First-principles data

Al14Co16SiB in #8 by GGA-PBEsol → bulk modulus 201 GPa